crystal; case; theory; remark; result
the reaction Rh(acac)3* → Rh(acac)2* + acac* on Rh(211) precovered with 5.6 O per nm²; 1.78 nm² cell, acac: acetylacetonate; harmonic transition-state theory on r²SCAN+rVV10//rev-vdW-DF2; "the same calculation in rev-vdW-DF2 missed its lab check on clean surfaces' barriers; any barrier to entering the layer is left out; DFT didn't follow the whole path; the slab's lower magnetic state isn't used; may be too fast, as any rise to the separated fragments isn't counted"; log10 of the reactive sticking coefficient at 300 °C, neglecting site blocking by the layer 0.0
dissociation step *Mo(C6H6)2 → *Mo(C6H6) + *C6H6 on O/Mo(110) with 4.6 O atoms per nm² already on the surface; periodic surface cell of 1.75 square nanometres; harmonic transition-state theory on RPBE//rev-vdW-DF2; "the path may rise further; any barrier to entering the layer is left out; only an estimate, as no saddle converged; may be too fast, as any rise to the separated fragments isn't counted"; log10 of the reactive sticking coefficient at 300 °C, neglecting site blocking by the layer -11.2
MoBr4* → MoBr3* + Br* on Si-terminated tetragonal MoSi2(112) with 16.9 preadsorbed Si atoms/nm²; periodic surface cell of 1.24 square nanometres; harmonic transition-state theory on r²SCAN+rVV10//rev-vdW-DF2; "the same calculation in rev-vdW-DF2 missed its lab check on clean surfaces' barriers; the layer has a lower arrangement that the search missed; the saddle has no imaginary mode on a rigid slab; the surface itself rearranges; counts from the reactant's rearranged layer; may be too fast, as any rise to the separated fragments isn't counted"; base-10 logarithm of the reactive sticking coefficient at 300 °C 0.0
surface step Ir(acac)3* → Ir(CH3C(O)CC(CH3)O)(acac)2* + H* on a slab of Ir(111) carrying 3.7 preadsorbed CH3 per nm²; 1.61 nm² cell, acac: acetylacetonate; harmonic transition-state theory on optB88-vdW//rev-vdW-DF2; "the same calculation in rev-vdW-DF2 missed its lab check on clean surfaces' barriers; any barrier to entering the layer is left out; may be too fast, as any rise to the separated fragments isn't counted"; log10 of the reactive sticking coefficient at 300 °C, neglecting site blocking by the layer -0.2
reaction Ru(C2H5)Cp(CO)2* → Ru(C2H4)Cp(CO)2* + H* on Ru(10-15) precovered with 8.9 O per nm²; periodic surface cell of 1.69 square nanometres; harmonic transition-state theory on r²SCAN+rVV10//rev-vdW-DF2; "the same calculation in rev-vdW-DF2 missed its lab check on clean surfaces' barriers; the layer has a lower arrangement that the search missed; the layer rearranges into a higher form than its reference, and a lower one may exist; the search may have missed a lower arrangement of the layer; may be too fast, as any rise to the separated fragments isn't counted; further bonds break past the saddle"; log10 of the reactive sticking coefficient at 300 °C, neglecting site blocking by the layer -0.2
reaction MoF5* → MoF4* + F* on Si-terminated Mo3Si(110) precovered with 14.8 F per nm²; periodic surface cell of 1.35 square nanometres; harmonic transition-state theory on r²SCAN+rVV10//rev-vdW-DF2; "the same calculation in rev-vdW-DF2 missed its lab check on clean surfaces' barriers; the layer has a lower arrangement that the search missed; the surface itself rearranges; the layer rearranges into a higher form than its reference, and a lower one may exist; may include a further rebuilding of the surface; only an estimate, as no saddle converged; may be too fast, as any rise to the separated fragments isn't counted"; log10 of the reactive sticking coefficient at 300 °C, neglecting site blocking by the layer -8.6
reaction AlH(CH3)2* → AlH(CH3)* + CH3* on Al-terminated Al3Ta(110) precovered with 8.6 CH3 per nm²; periodic surface cell of 1.4 square nanometres; harmonic transition-state theory on RPBE//rev-vdW-DF2; "the layer has a lower arrangement that the search missed; the surface itself rearranges; the layer rearranges into a higher form than its reference, and a lower one may exist; any barrier to entering the layer is left out; only an estimate, as no saddle converged; may be too fast, as any rise to the separated fragments isn't counted; a reactant or product has no intact minimum"; log10 of the reactive sticking coefficient at 300 °C, neglecting site blocking by the layer -23.4
reaction Ni(EtCp)2* → Ni(cyclo[C(CHCH3)CHCHCHCH])(EtCp)* + H* on Ni/Si-terminated NiSi(111) precovered with 1.3 (EtCp) per nm²; periodic surface cell of 1.54 square nanometres; harmonic transition-state theory on optB88-vdW//rev-vdW-DF2; "the same calculation in rev-vdW-DF2 missed its lab check on clean surfaces' barriers; any barrier to entering the layer is left out"; log10 of the reactive sticking coefficient at 300 °C, neglecting site blocking by the layer 0.0
the reaction SiH3N(CH3)2* → N(CH3)2* + SiH3* on Co/Si-terminated CoSi(100) precovered with 3.4 N(CH3)2 per nm²; 1.17 nm² cell; harmonic transition-state theory on rev-vdW-DF2; "this method missed its lab check on clean surfaces' barriers; the barrier may be too high, as the path starts above the reactants' lowest state; may be too fast, as any rise to the separated fragments isn't counted"; log10 of the reactive sticking coefficient at 300 °C, neglecting site blocking by the layer -9.6
AlCl3(ads) → AlCl2(ads) + Cl(ads) on Al-terminated Al3Ti(110), CH3-precovered at 8.6 nm⁻²; periodic surface cell of 1.4 square nanometres; harmonic transition-state theory on RPBE//rev-vdW-DF2; "the layer has a lower arrangement that the search missed; the barrier may be far too high, as the path may not begin at the reactant's lowest pose; the surface itself rearranges; counts from the reactant's rearranged layer; the top may be too high, as its layer is in a higher form than the reactant's; the layer is metastable; only an estimate, as no saddle converged; may be too fast, as any rise to the separated fragments isn't counted"; log10 of the reactive sticking coefficient at 300 °C, neglecting site blocking by the layer -36.1
the reaction Ti(N(CH3)2)2Cl2* → Ti(N(CH3)2)Cl2* + N(CH3)2* on Al-terminated γ-TiAl(110) precovered with 7.3 Cl per nm²; 1.37 nm² cell; harmonic transition-state theory on r²SCAN+rVV10//rev-vdW-DF2; "the same calculation in rev-vdW-DF2 missed its lab check on clean surfaces' barriers; the layer has a lower arrangement that the search missed; the surface itself rearranges; counts from the reactant's rearranged layer; the top may be too high, as its layer is in a higher form than the reactant's; the search may have missed a lower arrangement of the layer; may include a further rebuilding of the surface; the layer is metastable; any barrier to entering the layer is left out; the slab's lower magnetic state isn't used; may be too fast, as any rise to the separated fragments isn't counted"; log10 of the reactive sticking coefficient at 300 °C, neglecting site blocking by the layer -8.1
the reaction Ru(Me-amd)2(CO)2* → Ru(Me-amd)(CO)2* + Me-amd* on Al-terminated RuAl(100) precovered with 1.9 Me-amd per nm²; 1.61 nm² cell, Me-amd: N,N'-dimethylacetamidinate; harmonic transition-state theory on optB88-vdW//rev-vdW-DF2; "the same calculation in rev-vdW-DF2 missed its lab check on clean surfaces' barriers; any barrier to entering the layer is left out; DFT didn't follow the whole path; may be too fast, as any rise to the separated fragments isn't counted"; log10 of the reactive sticking coefficient at 300 °C, neglecting site blocking by the layer 0.0
reaction SiH3CH3* → CH3* + SiH3* on Si-terminated PtSi(011) (axes b < a < c) precovered with 17.7 Pt per nm²; periodic surface cell of 1.58 square nanometres; harmonic transition-state theory on r²SCAN+rVV10//rev-vdW-DF2; "the same calculation in rev-vdW-DF2 missed its lab check on clean surfaces' barriers; only an estimate, as no saddle converged"; base-10 logarithm of the reactive sticking coefficient at 300 °C -3.9
SiH2Cl2* → SiH2Cl* + Cl* on Si-terminated C54-TiSi2(111) with 5.9 I/nm² preadsorbed; periodic surface cell of 1.36 square nanometres; harmonic transition-state theory on rev-vdW-DF2; "this method missed its lab check on clean surfaces' barriers; the layer has a lower arrangement that the search missed; the surface itself rearranges; counts from the reactant's rearranged layer; the saddle is mainly another motion than the bond's breaking"; log10 of the reactive sticking coefficient at 300 °C, neglecting site blocking by the layer -12.3
H2(ads) → 2 H(ads) on Si-terminated CoSi2(111), Cl precoverage 9.9 nm⁻²; periodic surface cell of 1.12 square nanometres; harmonic transition-state theory on RPBE//rev-vdW-DF2; "the layer has a lower arrangement that the search missed; the barrier may be too high, as the path starts above the reactants' lowest state; the surface itself rearranges; counts from the reactant's rearranged layer; the top may be too high, as its layer is in a higher form than the reactant's; may include a further rebuilding of the surface; DFT didn't follow the whole path"; log10 of the reactive sticking coefficient at 300 °C, neglecting site blocking by the layer -19.5
dissociation of adsorbed Al(CH3)2Cl into adsorbed Al(CH3)2 and Cl on PF3-precovered Al/Ni-terminated NiAl(110) (3.2 PF3/nm²); periodic surface cell of 0.94 square nanometres; harmonic transition-state theory on rev-vdW-DF2; "this method missed its lab check on clean surfaces' barriers; no saddle was found on the path; may be too fast, as any rise to the separated fragments isn't counted"; log10 of the reactive sticking coefficient at 300 °C, neglecting site blocking by the layer -0.2
dissociation of adsorbed Ta(CH3)3Cl2 into adsorbed Ta(CH3)2Cl2 and CH3 on Si-terminated TaSi2(10-12) with 6.5 preadsorbed I atoms per nm²; periodic surface cell of 1.53 square nanometres; harmonic transition-state theory on r²SCAN+rVV10//rev-vdW-DF2; "the same calculation in rev-vdW-DF2 missed its lab check on clean surfaces' barriers; the surface itself rearranges; the layer rearranges into a higher form than its reference, and a lower one may exist; the search may have missed a lower arrangement of the layer; only an estimate, as no saddle converged; may be too fast, as any rise to the separated fragments isn't counted"; log10 of the reactive sticking coefficient at 300 °C, neglecting site blocking by the layer -18.4
F loss from adsorbed IrF6 to give IrF5* and F* on the Al/Ir termination of IrAl(110) after preadsorption of 7.8 H atoms nm⁻²; periodic surface cell of 1.02 square nanometres; harmonic transition-state theory on rev-vdW-DF2; "this method missed its lab check on clean surfaces' barriers; the layer rearranges into a higher form than its reference, and a lower one may exist; may be too fast, as any rise to the separated fragments isn't counted"; log10 of the reactive sticking coefficient at 300 °C, neglecting site blocking by the layer 0.0
NbF5* → NbF4* + F* on I-precovered, Si-terminated NbSi2(10-12) (5.2 I/nm²); periodic surface cell of 1.53 square nanometres; harmonic transition-state theory on r²SCAN+rVV10//rev-vdW-DF2; "the same calculation in rev-vdW-DF2 missed its lab check on clean surfaces' barriers; any barrier to entering the layer is left out; the saddle is mainly another motion than the bond's breaking; may be too fast, as any rise to the separated fragments isn't counted"; log10 of the reactive sticking coefficient at 300 °C, neglecting site blocking by the layer -2.0